Calculated properties

ωB97X-D3(BJ) gives gaseous TaCl4(OSiH3)⁻ (doublet, anion of: tetrachloro(siloxo)tantalum) a shortest Ta-Cl distance (center to ligand) of 2.350 Å, a longest Ta-Cl distance (center to ligand) of 2.439 Å, a Ta-O distance of 1.893 Å, a smallest Cl-Ta-Cl angle of 90 degrees, a largest Cl-Ta-Cl angle of 179 degrees and a smallest Cl-Ta-O angle of 88 degrees. ωB97X-D3(BJ) predicts that gaseous TaCl4(NEtMe)⁺ (doublet, cation of: tetrachloro(ethylmethylamido)tantalum) (remark: the ion is at best metastable) has a shortest Ta-Cl distance (center to ligand) of 2.225 Å, a longest Ta-Cl distance (center to ligand) of 2.292 Å, a Ta-N distance of 2.142 Å, a smallest Cl-Ta-Cl angle of 97 degrees, a largest Cl-Ta-Cl angle of 155 degrees and a smallest Cl-Ta-N angle of 78 degrees. ωB97X-D3(BJ) predicts that gaseous TaCl4(SMe) (name: tetrachloro(methanethiolato)tantalum) has a shortest Ta-Cl distance (center to ligand) of 2.278 Å, a longest Ta-Cl distance (center to ligand) of 2.307 Å, a Ta-S distance of 2.336 Å, a smallest Cl-Ta-Cl angle of 92 degrees, a largest Cl-Ta-Cl angle of 172 degrees and a smallest Cl-Ta-S angle of 82 degrees. ωB97X-D3(BJ) gives gaseous TaCl3(NH2)⁻ (singlet, anion of: amidotrichlorotantalum) a shortest Ta-Cl distance (center to ligand) of 2.374 Å, a longest Ta-Cl distance (center to ligand) of 2.394 Å, a Ta-N distance of 2.005 Å, a smallest Cl-Ta-Cl angle of 93 degrees, a largest Cl-Ta-Cl angle of 174 degrees and a smallest Cl-Ta-N angle of 87 degrees. PBE0-D3(BJ) predicts that gaseous TaCl4(iPr-amd) (iPr-amd: N,N'-diisopropylacetamidinato) has a shortest Ta-Cl distance (centre to ligand) of 2.309 Å, a longest Ta-Cl distance (centre to ligand) of 2.342 Å, a shortest Ta-N distance (centre to ligand) of 2.115 Å, a longest Ta-N distance (centre to ligand) of 2.136 Å, an intrinsic atomic orbital charge on the central Ta of 1.41 e and a Bader charge on the central Ta of 2.72 e. ωB97X-D3(BJ) predicts that gaseous TaCl4(NMe2) (name: tetrachloro(dimethylamido)tantalum) has a shortest Ta-Cl distance (center to ligand) of 2.310 Å, a longest Ta-Cl distance (center to ligand) of 2.338 Å, a Ta-N distance of 1.900 Å, a smallest Cl-Ta-Cl angle of 87 degrees, a largest Cl-Ta-Cl angle of 167 degrees and a smallest Cl-Ta-N angle of 96 degrees. PBE0-D3(BJ) predicts that gaseous TaCl4(NEt2) has a shortest Ta-Cl distance (centre to ligand) of 2.310 Å, a longest Ta-Cl distance (centre to ligand) of 2.338 Å, a Ta-N distance (centre to ligand) of 1.896 Å, an intrinsic atomic orbital charge on the central Ta of 1.37 e and a Bader charge on the central Ta of 2.62 e. ωB97X-D3(BJ) gives gaseous TaCl4(OiPr)⁻ (doublet, anion of: tetrachloro(isopropoxo)tantalum) a shortest Ta-Cl distance (center to ligand) of 2.363 Å, a longest Ta-Cl distance (center to ligand) of 2.438 Å, a Ta-O distance of 1.868 Å, a smallest Cl-Ta-Cl angle of 89 degrees, a largest Cl-Ta-Cl angle of 178 degrees and a smallest Cl-Ta-O angle of 89 degrees. PBE0-D3(BJ) predicts that gaseous TaCl5(NH3) has a shortest Ta-Cl distance (centre to ligand) of 2.266 Å, a longest Ta-Cl distance (centre to ligand) of 2.330 Å, a Ta-N distance (centre to ligand) of 2.319 Å, an intrinsic atomic orbital charge on the central Ta of 1.32 e and a Bader charge on the central Ta of 2.68 e. ωB97X-D3(BJ) predicts that gaseous TaCl4(OSiMe3) (name: tetrachloro(trimethylsiloxo)tantalum) has a shortest Ta-Cl distance (center to ligand) of 2.301 Å, a longest Ta-Cl distance (center to ligand) of 2.346 Å, a Ta-O distance of 1.810 Å, a smallest Cl-Ta-Cl angle of 88 degrees, a largest Cl-Ta-Cl angle of 171 degrees and a smallest Cl-Ta-O angle of 93 degrees. ωB97X-D3(BJ) predicts that gaseous TaCl2Br3 (name: tribromodichlorotantalum) has a shortest Ta-Cl distance (center to ligand) of 2.267 Å, a longest Ta-Cl distance (center to ligand) of 2.309 Å, a shortest Ta-Br distance (center to ligand) of 2.414 Å, a longest Ta-Br distance (center to ligand) of 2.460 Å, a smallest Br-Ta-Br angle of 90 degrees and a largest Br-Ta-Br angle of 119 degrees.